Computed values

With r²SCAN, we obtain for an O atom (bonded to 2 In and 1 Zn; 3.77 Å from the defect) at two interstitial H from a split H2 (charge 0; as one H on metal and a hydroxyl; the metals nearest to either H are Zn at 1.7 Å, Zn at 1.8 Å, Zn at 2.2 Å, In at 2.6 Å and In at 2.8 Å) in a-InGaZnO (In:Ga:Zn = 2:1:3) (remark: such values missed their lab check; a learned potential made the glass; the sign means little, as η is near 1) a nuclear quadrupole coupling constant C_Q of ¹⁷O of 4.58 MHz and an asymmetry parameter η of the electric field gradient tensor of 0.92.